With DFT (r2SCAN), we obtain for rhodium gallium germanide (RhGaGe) [Ima2, No. 46] a C$_{44}$ of 42.7 GPa, a C$_{55}$ of 58.8 GPa and a C$_{66}$ of 63.5 GPa.